When Hf₂As(101̄0) surface (space group P6̄2m) (t_film = 12.5 Å) is calculated with DFT-HSE06 (remark: doubtful: it includes the strain energy of another functional's geometry), the surface energy is 1.45 J/m².
When the (100) surface of BaSc2As2 (space group I4/mmm) (4.4 Å film) is calculated with DFT-PBEsol, the surface energy is 0.85 J/m².
We ran vdW-DF-C09 on BaLaNi₂As₂(112̄0) surface (space group P3̄m1) (t_film = 6.2 Å) (remark: doubtful: it includes the strain energy of another functional's geometry) and found that its surface energy is 1.40 J/m².
We ran optB88-vdW on TlAuI₆(1 0 0) surface (space group C2/m) (t_film = 14.7 Å) (remark: doubtful: it includes the strain energy of another functional's geometry) and found that its surface energy is 0.27 J/m².
When Sr₃SSe₂(112̄0) surface (space group P3̄m1) (t_film = 10.8 Å) is calculated with r2SCAN+D3(BJ)-ATM, the surface energy is 0.96 J/m².
When the (110) surface of AuO (space group P21/c) (10.9 Å film) is calculated with DFT-HSE06 (remark: doubtful: it includes the strain energy of another functional's geometry), the surface energy is 1.11 J/m².
When Mg₈In₃(1 1 0) surface (space group C2/m) (t_film = 8.1 Å) is calculated with DFT (LDA) (remark: doubtful: it includes the strain energy of another functional's geometry), the surface energy is 0.91 J/m².
We ran r2SCAN+rVV10 on Co₈Al(1 1 0) surface (space group I4/mmm) (t_film = 10.5 Å) (remark: doubtful: it includes the strain energy of another functional's geometry) and found that its surface energy is 2.87 J/m².